Calculations on V2W3O12 [Pbcn] with r2SCAN yield a mass per unit volume of 4.93 g cm⁻³, an energy relative to competing phases of 38 meV per atom and a cohesive energy (E_coh) of 6.36 eV/atom. Calculations on Sr2Ce4HfN8 [I4/mmm] with r2SCAN yield a magnetization M of 0.0 Bohr magnetons per atom.